[r²SCAN+rVV10] free-standing (100) slab of polar orthorhombic (Pca21) HfO₂ with 6 cation layers, polar axis c, with 1 NH3 taken up on each face per 25 Å² cell (remark: not checked against measurements; the bare film is only metastable; sensitive to the arrangement of H): ionisation potential shift relative to the clean slab (measured from the bulk valence band maximum, averaged over the two faces) = -1.91 eV
[one-shot HSE06 on r²SCAN+rVV10 orbitals and geometries] free-standing (111) slab of polar orthorhombic (Pca21) Hf₀.₅Zr₀.₅O₂ with 8 cation layers, polar axis c, Hf and Zr in alternate planes, with 4 × (O replaced by 2 F) on each face per 45 Å² cell (remark: not checked against measurements): ionisation potential shift relative to the clean slab (measured from the bulk valence band maximum, averaged over the two faces) = 1.54 eV